compound, case, theory, remark, result
intergranular diffusion of O along the Σ5 (310)[001] symmetrical tilt boundary in fcc Au, -, RPBE, the same calculation in r2SCAN missed its lab check, barrier to interstitial diffusion of O along [001] 0.30 eV; barrier to interstitial diffusion of O along [1-30] 0.50 eV
oxygen diffusion along the CSL heterointerface of Cu(111) and N-terminated TaN(0001) in the WC structure, "4:3 surface unit cells, twist angle 30°, in-plane strain in TaN of -0.6% and -0.6%", DFT (r2SCAN), this method missed its lab check; an idealized interface, barrier to interstitial diffusion of O along [-101] 0.64 eV; barrier to interstitial diffusion of O along [1-21] 0.64 eV